monoclinic (P21/c) Hf0.25Zr0.75O2 with Si on 3.12% of the cation sites, stress-free, one quasi-random Zr24Hf7SiO64 cell by r²SCAN+rVV10 => effective number of nearest neighbors of Si 4.0, average bond distance of Si to its bonded neighbors 1.671 Å, effective number of nearest neighbors of Zr 6.6, average bond distance of Zr to its bonded neighbors 2.136 Å, effective number of nearest neighbors of Hf 6.6, average bond distance of Hf to its bonded neighbors 2.125 Å